Computed values

At the DFT (LDA) level, a neutral hydrogen interstitial in Pb3Y5 (P63/mcm, hexagonal) (32-atom simulation cell) shows a density of states N(E) averaged over approximately EF ± 0.4 eV of 0.670 states/eV per atom.
According to DFT (LDA), CHf2Sn MAX phase has a density of states N(E) averaged over approximately EF ± 0.4 eV of 0.338 states/eV per atom.
According to DFT-PBEsol, HgSr (Pm-3m, cubic) has a density of states N(E) averaged over approximately EF ± 0.4 eV of 0.677 states/eV per atom.
At the DFT-PBE level, AlC2Nb4Ru (P-3m1, trigonal) shows a density of states N(E) averaged over approximately EF ± 0.4 eV of 0.505 states/eV per atom.
According to DFT-r2SCAN, a manganese atom occupying an iron lattice site in Al9BaFe2 (P6/mmm, hexagonal) (1 in every 4 substituted) has a density of states N(E) averaged over approximately EF ± 0.4 eV of 0.402 states/eV per atom, a DOS spin polarization near EF of -38.27 %, a net spin magnetization integrated over the cell of 4.309 μ_B and a largest local magnetic moment (spin contribution) of 2.399 μ_B.
According to DFT-PBE, Cr5Te5S3 (Cm) has a density of states N(E) averaged over approximately EF ± 0.4 eV of 0.364 states/eV per atom, a DOS spin polarization near EF of 67.19 % and a largest local magnetic moment (spin contribution) of 2.960 μ_B.
According to DFT (LDA), a neutral niobium vacancy defect in CNb2P (P63/mmc, hexagonal) (32-atom simulation cell) has a density of states N(E) averaged over approximately EF ± 0.4 eV of 0.282 states/eV per atom.
According to DFT (LDA), CoNi2RuSi8 (P2/m, monoclinic) has a density of states N(E) averaged over approximately EF ± 0.4 eV of 0.285 states/eV per atom.
According to DFT-PBE, an aluminum atom occupying a cobalt lattice site (site 3 of 3) in Co7Fe9 (Pm-3m, cubic) (1 in every 14 substituted) has a density of states N(E) averaged over approximately EF ± 0.4 eV of 0.650 states/eV per atom, a DOS spin polarization near EF of -44.65 %, a net spin magnetization integrated over the cell of 70.71 μ_B and a largest local magnetic moment (spin contribution) of 2.772 μ_B.
At the DFT (LDA) level, As2CSc2Sr2 (P-6m2, hexagonal) shows a density of states N(E) averaged over approximately EF ± 0.4 eV of 0.478 states/eV per atom.
According to WC, a platinum atom occupying a palladium lattice site in FeMnPdSi (F-43m, cubic) (25% Pt substitution) has a density of states N(E) averaged over approximately EF ± 0.4 eV of 0.447 states/eV per atom, a DOS spin polarization near EF of 47.85 %, a net spin magnetization integrated over the cell of 19.88 μ_B and a largest local magnetic moment (spin contribution) of 3.270 μ_B.
According to DFT (LDA), Bi substituting for W in TaTiW2 (P2/m) (25% Bi) has a density of states N(E) averaged over approximately EF ± 0.4 eV of 0.783 states/eV per atom.
According to r²SCAN+D3(BJ), NbS4Se4W3 (Cm, monoclinic) has a density of states N(E) averaged over approximately EF ± 0.4 eV of 0.322 states/eV per atom.
According to revTPSS, CN3NbTaW2 (P4mm, tetragonal) has a density of states N(E) averaged over approximately EF ± 0.4 eV of 0.361 states/eV per atom.
According to vdW-DF-cx, a bromine atom occupying a sulfur lattice site in HfS2Se2Ti (P-3m1, trigonal) (12.5% Br substitution) has a density of states N(E) averaged over approximately EF ± 0.4 eV of 0.308 states/eV per atom.
At the DFT-r2SCAN level, a neutral aluminum vacancy defect (next to 9 Al and 5 Ru) in Al3Ru2 (I4/mmm, tetragonal) (45-atom simulation cell) shows a density of states N(E) averaged over approximately EF ± 0.4 eV of 0.340 states/eV per atom.
According to DFT-PBE, bcc Ta has a density of states N(E) averaged over approximately EF ± 0.4 eV of 1.315 states/eV per atom.
According to DFT-r2SCAN, a neutral hafnium vacancy defect in ordered Hf0.4Zr0.6N (C2/m, monoclinic) (30-atom simulation cell) has a density of states N(E) averaged over approximately EF ± 0.4 eV of 0.236 states/eV per atom.
At the DFT (LDA) level, Fe4CoNi3 (Cmmm) shows a density of states N(E) averaged over approximately EF ± 0.4 eV of 1.298 states/eV per atom, a DOS spin polarization near EF of 5.09 % and a largest local magnetic moment (spin contribution) of 2.300 μ_B.
According to LAK, a neutral sodium vacancy defect in AsFeNa (P4/nmm, tetragonal) (24-atom simulation cell) has a density of states N(E) averaged over approximately EF ± 0.4 eV of 0.537 states/eV per atom, a DOS spin polarization near EF of -22.74 % and a largest local magnetic moment (spin contribution) of 2.970 μ_B.
According to PBEsol+D3(BJ), a tin atom occupying a silicon lattice site in C3GeSi4 (P-43m, cubic) (1 in every 16 substituted) (remark: doubtful) has a density of states N(E) averaged over approximately EF ± 0.4 eV of 0.113 states/eV per atom.
According to AM05, B substituting for C in Ti2AlC MAX phase (P63/mmc) (1 in 8) has a density of states N(E) averaged over approximately EF ± 0.4 eV of 0.412 states/eV per atom.
According to DFT-PBE, a neutral nitrogen interstitial in ε-NNi3 (24-atom simulation cell) has a density of states N(E) averaged over approximately EF ± 0.4 eV of 0.619 states/eV per atom.
According to AM05, a neutral Ag vacancy (site 3 of 3) in MgAg2 (C2/m) (36-atom cell) has a density of states N(E) averaged over approximately EF ± 0.4 eV of 0.314 states/eV per atom.